Calculated properties

Ba2LiAuAs2 (P-6m2), +2% biaxial strain in the (10-10) plane / GGA-PBEsol / atomic volume: 27.1 Å³/atom